First-principles data

5-layer stack of WS2 in AbA CaC AbA BaB AcA stacking, stacking order: bottom → top, anions: uppercase by r²SCAN+rVV10 (remark: not checked against measurements) => CBM energy at 0.53 of the distance from Γ to K, referenced to the top-surface vacuum level -4.141 eV, layer 1 contribution to the CBM (layers counted from the bottom) 9 %, layer 2 contribution to the CBM (layers counted from the bottom) 32 %, layer 3 contribution to the CBM (layers counted from the bottom) 32 %, layer 4 contribution to the CBM (layers counted from the bottom) 22 %, layer 5 contribution to the CBM (layers counted from the bottom) 5 %
5-monolayer WSe<sub>2</sub> film with AbA BaB AbA BaB AbA stacking order, stacking order: bottom → top, anions: uppercase by HSE06 on r²SCAN+rVV10 geometries (remark: not checked against measurements) => CBM energy at 0.53 of the distance from Γ to K, referenced to the top-surface vacuum level -3.638 eV, layer 1 contribution to the CBM (layers counted from the bottom) 9 %, layer 2 contribution to the CBM (layers counted from the bottom) 25 %, layer 3 contribution to the CBM (layers counted from the bottom) 33 %, layer 4 contribution to the CBM (layers counted from the bottom) 25 %, layer 5 contribution to the CBM (layers counted from the bottom) 9 %